Computed values

* S [P3221], +1.5% biaxial strain in the (0001) plane: r²SCAN+D4 hole eff. mass (directional harmonic avg.) 1.525 m₀, strain energy 0.574 meV per atom, avg. in-plane stress (+ = tension) 0.328 GPa
* orthorhombic O$_6$PbSrTi$_2$ [Pmm2]: PBEsol (remark: doubtful: two programs disagree under PBEsol) hole eff. mass (directional harmonic avg.) 0.951 m₀
* HfSnGe2O8 [Cmm2], -1.2% biaxial strain in the (010) plane: LDA hole eff. mass (directional harmonic avg.) 1.653 m₀
* monoclinic GeO$_8$Si$_2$Zr [C2]: MS2 (remark: doubtful) hole eff. mass (directional harmonic avg.) 3.300 m₀
* cubic O$_4$Rb$_2$W [Fd-3m]: PBEsol hole eff. mass (directional harmonic avg.) 3.247 m₀
* cubic ordered AlAs$_{0.5}$Sb$_{0.5}$ [F-43m], -1.5% biaxial strain in the (001) plane, other dimensions held: PBEsol hole eff. mass (directional harmonic avg.) 0.198 m₀, strain energy 5.296 meV per atom, avg. in-plane stress (+ = tension) -2.187 GPa
* monoclinic AsGe$_2$P$_3$Zn$_2$ [C2]: r²SCAN hole eff. mass (directional harmonic avg.) 0.210 m₀
* TaVO5 [Pmc21], on the lattice of TaNbO5: PBEsol (remark: doubtful) hole eff. mass (directional harmonic avg.) 4.736 m₀